At the HSE06 level, W substituting for Hf adjacent to a vacancy on the O sublattice (W_Hf–V_O) in monoclinic hafnia (P21/c) (charge state 0, S = 1, O site with 4 Hf neighbors at 2.20 Å on average, approximate C1 symmetry) shows a sum of Hf atomic spin populations of 0.00 electrons, a sum of O atomic spin populations of 0.39 electrons and a sum of W atomic spin populations of 1.61 electrons.